Computed values

Q: What does r2SCAN+SOC give for the (10-10) surface of La3In2Ga (space group P-3m1) (9.4 Å film)?
A: The work function Φ is 3.0 eV.

Q: What does DFT-HSE06 give for Al substituting for Ge in Sc4Ge2Sb (space group I-42d) (1 in 8)?
A: The density of electronic states g(E) within roughly 0.4 eV on either side of the Fermi level is 0.614 states/eV per atom.

Task: estimate the HISS result for the (11-20) surface of YNbN2 (space group P63/mmc) (4.7 Å film).
Answer: work function Φ 3.2 eV

Task: estimate the vdW-DF-C09 result for the (100) BaGaLiP2 surface (space group C2/m) (d_slab = 10.8 Å) (remark: doubtful: it includes the strain energy of another functional's geometry).
Answer: specific surface energy 1.1 J/m2